Computed values

K3TaO8 (No. 121), Na atom occupying a K lattice site (NaK) (8-fold site), 1/6 substitution
functional: PET-OMAD-S+D3(BJ) (machine-learned potential)
substitution energy: 0.64 eV

Ti6Ir7Al16 (No. 225), Sn atom occupying an Al lattice site (SnAl) (9-fold site), 1/16 substitution
functional: DFT (LDA)
remark: doubtful: it includes the strain energy of another functional's geometry
substitution energy: 1.14 eV

Mg5Se2Te3 (C2/m), In substituting for Mg (site 3 of 3), 1 in 15
functional: WC
remark: doubtful: it includes the strain energy of another functional's geometry
substitution energy: 1.67 eV

InTe-II, Br atom occupying a Te lattice site (BrTe), 1/16 substitution
functional: PET-OMAD-S (machine-learned potential)
substitution energy: -0.46 eV

Ga2NP (No. 160), O atom occupying a N lattice site (ON), 1/7 substitution
functional: rSCAN
remark: doubtful: it includes the strain energy of another functional's geometry
substitution energy: -1.89 eV

tetragonal WSi2 (No. 139), Nb atom occupying a W lattice site (NbW), biaxial ε_∥ = +2% on (001), doping level 1/9
functional: DFT (r2SCAN)
remark: doubtful: it includes the strain energy of another functional's geometry
substitution energy: -0.49 eV

W2MoVS8 (No. 25), Re atom occupying a W lattice site (Re_W) (site 1 of 2), 1/4 substitution
functional: MACE-MPA-0 (machine-learned potential)
remark: doubtful: it includes the strain energy of another functional's geometry
substitution energy: 1.49 eV

ordered W0.75Mo0.25Se2 (No. 25), P atom occupying a Se lattice site (PSe) (site 3 of 4), 1/16 substitution
functional: PBE+D3(BJ)
substitution energy: 1.14 eV

AlCu (No. 166), Mn atom occupying a Cu lattice site (MnCu), 1/16 substitution
functional: PET-OMat-S (machine-learned potential)
substitution energy: 0.12 eV

ZrTiSi4 (Amm2), Sb substituting for Si (site 4 of 4), 1 in 20
functional: MACE-MPA-0 (machine-learned potential)
substitution energy: 0.90 eV

Hf4CN2 (No. 119), Zr atom occupying a Hf lattice site (ZrHf) (4-fold site), 1/20 substitution
functional: DFT-PBE
substitution energy: -0.16 eV

HfSiC2 (No. 36), Sb atom occupying a Si lattice site (SbSi), 1 in every 8, with +1.5% equibiaxial strain parallel to (10-10) in the ordered crystal's frame
functional: DFT (r2SCAN)
remark: doubtful: it includes the strain energy of another functional's geometry
substitution energy: 2.48 eV